First-principles data

r2SCAN gives Mo at the coincidence-site interface formed by joining Cu(111) to Ru(0001) (substituting on the most open Cu site, one solute atom per 0.72 nm², matched at 13:12 surface cells, rotated by 16.1°, Ru strained by -2.7% and -2.7%) (remark: not checked against measurements; an idealized interface, with no sites tried inside the Ru) a segregation energy from a substitutional site in bulk Cu (negative if bound) of -1.27 eV. r2SCAN gives Mg at the coincidence interface of Cu(001) with TiN(001) (substituting on the most open Cu site, one solute atom per 0.83 nm², matched at 13:9 surface cells, rotated by 33.7°, TiN strained by 1.5% and 1.5%) (remark: not checked against measurements; an idealized interface, with no sites tried inside the TiN) a segregation energy from a substitutional site in bulk Cu (negative if bound) of -0.71 eV.